Simulation summary

Formula	Space group	Method	Remark	Debye temperature from elastic constants [K]
trigonal La₂Se₂S	#164	GGA-PBEsol	doubtful: it relaxed to a cell whose proportions differ from the given one's by over 8%	162.4
tetragonal beryllium mercury sulfide BeHgS₂	#115	LDA	-	289.0